DFT results

At the PBEsol level, IrLaP2Ru (space group P4/nmm, No. 129) shows an elastic constant C33 of 284.6 GPa, an elastic constant C44 of 90.37 GPa, a Poisson's ratio (Hill average) of 0.285, a longitudinal speed of sound in a polycrystal of 5.570 km/s, a transverse speed of sound in a polycrystal of 3.054 km/s and an elastic Debye temperature of 397.6 K.
At the PBEsol level, In4PAs2Sb (space group I-42m) shows a shear modulus (Hill average) of 25.82 GPa, a Young's modulus (Hill average) of 66.88 GPa, an elastic constant C11 of 77.25 GPa, an elastic constant C12 of 42.82 GPa, an elastic constant C13 of 43.19 GPa and an elastic constant C33 of 76.13 GPa.
At the HSEsol level, Ca2IrLa(100) (space group Pnma, No. 62) (slab thickness = 3.8 Å) (remark: doubtful: it includes the strain energy of another functional's geometry) shows a surface energy of 0.66 J/m2.
At the HISS level, AuGdSn(10-10) (space group P6_3mc, No. 186) (slab thickness = 4.0 Å) shows a work function of 4.48 eV.
According to HSE06, a sulfur atom occupying a phosphorus lattice site (S_P) (next to 4 Ga) in AsGa4In2P5 (space group R3, No. 146) (substituted fraction x = 1/10) has a calculated widest gap near the Fermi level of 1.183 eV and a calculated gap between filled and empty levels of 0.000 eV.
At the r2SCAN level, a neutral Zn vacancy in CoNiZnGe (space group F-43m) (32-atom cell, from the pure elements) shows a formation energy of 0.68 eV.
According to r2SCAN, an antimony atom occupying a sulfur lattice site (Sb_S) in Cs2Pt3S4 (space group Fmmm, No. 69) (substituted fraction x = 1/16) has a lattice constant a of 6.484 Å, a lattice constant b of 10.98 Å, a lattice constant c of 14.13 Å, a mean distance from the doped site to its 3 nearest neighbours of 2.607 Å and a change in volume per atom of 1.864 %.
According to MS-PBEl, a phosphorus atom occupying a nitrogen lattice site (P_N) in Li2N2U (space group P-3m1, No. 164) (substituted fraction x = 1/18) (remark: doubtful: it includes the strain energy of another functional's geometry) has a substitution energy of 1.58 eV.